r2SCAN run on interstitial oxygen in amorphous InGaZnO₄ quenched at 270 K/ps, at a site where it rests at charge 0 as a peroxide ion, with O bonded to Zn at 2.00 Å, In at 2.09 Å, and O bonded to In at 2.12 Å, Zn at 2.27 Å, Zn at 2.32 Å (remark: a learned potential made the glass; not checked against measurements, and a related check on crystals missed; a single hole may be bound too weakly; one site in one model; includes a lasting rearrangement of the glass; the holes would rather be in the valence band) finished: effective correlation energy U_eff = 1.18 eV
r2SCAN on r2SCAN+rVV10 geometries run on hydroxylated α-cristobalite SiO₂(101) (single silanols, 4.9 OH/nm²), C atom (in C3H9Si; bonded to 3 H and Si; one of 3 alike) of the adsorbed product of the step O-H* + SiMe3Cl → O-SiMe3* + HCl, adsorbate coverage of 0.61 per nm² (remark: the product may have lower forms) finished: net Bader charge of the carbon atom in the ground state = -0.81 e, q_Bader(C) with the core hole (hole charge included) = -1.39 e, Bader electron gain ΔN of the adsorbate in response to core ionization (overestimates the transferred charge) = 0.06, spread of initial-state C 1s binding-energy shifts over like sites (maximum minus minimum) = 0.12 eV
RPBE run on pseudomorphic Pd film on Mo(110) (remark: the same calculation in r2SCAN+rVV10 missed its lab check on wetting) finished: per-atom atomization energy of the first adsorbed monolayer, to free atoms and the bare substrate = 3.89 eV, first-monolayer subsurface energy relative to the surface overlayer, per atom (negative if burial is favoured) = 1.08 eV
r2SCAN run on Al3Zr (I4/mmm), Mg on Zr's site, D023 structure finished: defect relaxation volume (200-site supercell) = 0.8 Å3, nearest defect atom–Al distance = 2.83 Å, off-centre displacement of the Mg defect atom from its site = 0.15 Å, Bader charge of the Mg defect atom = 1.59 e
RPBE-D3//r2SCAN+rVV10 run on Al(OEt)3 adsorbed on hydroxylated α-Al2O3(0001), with 15.3 bridging OH per nm², adsorbed without dissociation, 0.73/nm² (remark: not checked against measurements; counts from the monomer, though the vapour can be largely dimers) finished: Ead (negative values indicate attraction to the surface) = -2.62 eV
r2SCAN + SOC + Boltzmann transport with a constant mean free path run on CaPd₃O₄ (Pm-3n), r²SCAN geometry (remark: the same calculation in r2SCAN missed its lab check; it has a gap, or nearly one, in some functional, so may be no metal) finished: apparent charge-carrier density from the modulus of the mean Hall constant at 295 K = 1.25 ×10²² cm⁻³, Hall mobility μH at 295 K per nanometer of mean free path = 0.370 cm2/V·s
r2SCAN+rVV10 on rev-vdW-DF2 geometries run on clean ruthenium (0001) surface, ordered monolayer of the sulfonic acid C12H26O3S (R-SO3H → RSO3* + ½ H2, R = dodecyl) (remark: this kind of calculation missed its lab check) finished: packing density with the lowest energy per molecule among 3.17, 3.97 and 4.54 = 4.54 molecules/nm²
RPBE//PBE0-D3(BJ) run on gas-phase reaction TiBr4 → TiBr3 + Br (remark: not checked against measurements) finished: ΔH_298K of reaction = 312.6 kJ mol⁻¹
PBE0-D3(BJ)//ωB97X-D3(BJ) run on gas-phase reaction Si(CH3)3(N(CH3)2) + cyclo[NHSiH2NHSiH2] → Si(CH3)3(cyclo[NSiH2NHSiH2]) + HN(CH3)2, second reactant: a molecular model of a silazane ring of two Si; surface modeled: silicon nitride (remark: not checked against measurements; a structure keeps a stray imaginary mode) finished: H(TS) − H(separated reactants) at 298 K on the singlet (S = 0) surface = 98.9 kJ mol⁻¹
LAK on r2SCAN geometries run on amorphous InGaZnO_x (In/Ga/Zn molar ratio 5/1/6), O atom (bonded to 2 In and 2 Zn; 2.27 Å from the defect) at interstitial H (charge +1; as a hydroxyl; nearest metals Zn at 2.3 Å, Zn at 2.5 Å, In at 2.5 Å, In at 2.7 Å and In at 2.9 Å) (remark: such values missed their lab check; a learned potential made the glass) finished: ¹⁷O C_Q = -2.32 MHz
rev-vdW-DF2 run on RuCl adsorbed on Al-terminated RuAl(100) precovered with 5.6 CH3 per nm², 1.07 nm² cell finished: net charge of the adsorbed species by Bader analysis = -1.63 e, ΔΦ_ads = -0.12 eV, harmonic ν_max of the adsorbate = 245 1/cm
r2SCAN+rVV10 run on bare Mo(110), C atom (in C5H5Ru; bonded to H, 2 C and Ru; one of 5 alike) of the adsorbed product of the step RuCp2 → Ru(C5H5)* + C5H5*, coverage 0.89 per nm² (remark: the product may have lower forms) finished: length of the C–H bond = 1.08 Å, minimum C–C bond length = 1.42 Å, d_max(C–C) = 1.43 Å, length of the C–Ru bond = 2.30 Å, height above the topmost non-hydrogen atom of the adsorbate-free surface = 3.8 Å
scalar-relativistic Hartree-Fock run on neutral H atom interacting with a neutral Si atom in vacuum, lowest-energy electronic solution found, vs. two non-interacting atoms (remark: not checked against measurements) finished: pair potential V(r) at r = 0.6 Å = 35.98 eV, pair potential V(r) at r = 0.7 Å = 21.80 eV, pair potential V(r) at r = 0.8 Å = 12.51 eV, pair potential V(r) at r = 0.9 Å = 6.553 eV, pair potential V(r) at r = 1 Å = 2.779 eV, pair potential V(r) at r = 1.1 Å = 0.434 eV
CCSD(T)//ωB97X-D3(BJ) run on the gas-phase dissociation CrCp → Cr + Cp (remark: not checked against measurements) finished: energy required to break the bond at T = 0 K = 2.63 eV
PBEsol run on wurtzite AlN co-doped with Ca (16.7% of cation sites) and Hf (16.7% of cation sites), (0001) film, -2% biaxial strain, one Al₃₂Ca₈Hf₈N₄₈ SQS (remark: not checked against measurements) finished: static dielectric constant in the c-plane, strain-clamped = 10.17, static dielectric constant along c at fixed strain = 12.31
r2SCAN+rVV10 run on ilmenite-type BaCeO3, stress-free, space group R-3 (remark: not checked against measurements; the ilmenite-type cell's phonons weren't tested) finished: smallest unit cell dimension = 6.172 Å, length of the second-longest cell vector = 6.172 Å, longest unit-cell edge = 16.648 Å, V/f.u. = 91.54 Å3, largest atomic shift from an ideal position = 0.14 Å
HSE06 on r2SCAN+rVV10 geometries run on Hf₀.₅Zr₀.₅O₂ with the monoclinic P21/c structure, Al acceptors on 6.25% of the cation sublattice, O-site vacancies (1.56%) providing charge compensation, in-plane cell vectors of the polar phase's (111) plane scaled by +1% biaxial strain, own orientation of lowest energy, one special quasi-random Hf₁₅Zr₁₅Al₂O₆₃ cell (remark: not checked against measurements; the monoclinic phase is strongly distorted) finished: theoretical E_gap (counting any defect levels) = 5.5 eV
a collision-limit estimate on ωB97M(2)//PBE0-D3(BJ) run on the gas-phase reaction [In(NHMe)3]2 → 2 In(NHMe)3 (remark: not checked against measurements) finished: log10(k∞,max/s⁻¹) at 200 °C = -1.8, log10(k∞,max/s⁻¹) at 300 °C = 2.0, log10(k∞,max/s⁻¹) at 400 °C = 4.7
rev-vdW-DF2 on r2SCAN+rVV10 geometries run on amorphous phase of Si₃N₄, one Kr atom (remark: not checked against measurements; a learned potential made the glass; in some cells a lower path may be missing) finished: median activation energy of permeability for 5 model cells (peak of the lowest-barrier path across the glass, gas-phase reference) = 8.66 eV, median diffusion barrier over 5 cells (highest point on the lowest-barrier path through the glass, relative to the lowest-energy site) = 6.83 eV
r2SCAN+rVV10//rev-vdW-DF2 run on the reaction CH3CCHCCH3* → CH3CCHCCH2* + H* on Co/Si-terminated CoSi(100) (remark: not checked against measurements; the slab's lower magnetic state isn't used) finished: energy change of the surface reaction, each species adsorbed on its own = -0.31 eV
B2GP-PLYP-D3(BJ)//ωB97X-D3(BJ) run on gaseous CF3SF5, name: trifluoromethylsulfur pentafluoride finished: vertical IE = 13.85 eV, EA (adiabatic) = 1.41 eV
DD-PBE0 on HSE06 geometries run on wurtzite GaN (P63mc), interstitial Ni, charge +1, spin 1/2, about Cs symmetry, nucleus: Ga with 4 N at 1.90 to 2.10 Å and 1 Ni at 2.31 Å, 2.31 Å from the atom with the most spin, mean of 2 alike (remark: the sign means little, as η is near 1) finished: e²qQ/h for ⁶⁹Ga = 33.7 MHz
LAK on r2SCAN geometries run on amorphous InGaZnO_x (In/Ga/Zn molar ratio 1/3/2), O atom (bonded to 1 In and 2 Ga at 1.93 to 2.10 Å), defect-free quenched configuration #1 (remark: such values missed their lab check; a learned potential made the glass) finished: ¹⁷O C_Q = 4.14 MHz
PBEsol on HSE06 geometries run on HfZrO₄ (Pc), Vac_Hf-Vac_O, polar orthorhombic phase, Hf and Zr in alternate (001) planes, charge -3, spin 1/2, on the O site with 2 Hf and 1 Zr at a mean 2.11 Å, about C1 symmetry, nucleus: O with 2 Hf at 2.05 to 2.25 Å and 2 Zr at 2.15 to 2.27 Å, 5.44 Å from the atom with the most spin finished: ¹⁷O isotropic hyperfine coupling constant = -11.6 MHz, A_dip(¹⁷O) (A∥ = A_iso + 2A_dip) = -1.43 MHz, ¹⁷O NQCC = -1.04 MHz, atomic spin population (Voronoi partitioning) = 0.011 electrons